Simulation summary

Boltzmann transport with scattering in proportion to the density of states (r2SCAN's bands fitted to HSE06's, with spin-orbit coupling) run on WScB4 (P2/m), temperature: 600, bands: hse06, doping: 20 finished: n-type Seebeck coefficient S (n = 10²⁰ cm⁻³, T = 600 K, scattering rate ∝ DOS) = -70 uV/K, thermoelectric power for 10²⁰ holes/cm³ at 600 K in the DOS scattering model = -38 uV/K